Simulation summary

Within DFT (PBEsol), CaPbMo2O8 (space group I-4, #82) is found to have a cell volume per atom of 13.8 Å³ per atom. CIN (space group Pmmn, #59) was studied in SevenNet-l3i5+D3(BJ) (machine-learned potential) (remark: doubtful: it relaxed to a cell whose proportions differ from the given one's by over 8%), where its shear modulus (VRH average) equals 9.89 GPa, its VRH Young's modulus equals 25.94 GPa and its Voigt-Reuss-Hill Poisson ratio ν_VRH equals 0.311. CdHgSSe (space group P3m1, #156) (biaxially strained by -2.4% in the (0001) plane) was studied in Stillinger-Weber (force field), where its E(ε) − E(0) equals 10.81 meV atom⁻¹ and its mean biaxial stress (tension positive) equals -2.795 GPa. Within hybrid DFT (HSE06), LaCu3O4 (space group Pm-3n, #223) (at a pressure of 12 GPa) is found to have a density of states within about 0.4 eV of the Fermi energy of 0.293 states/eV per atom.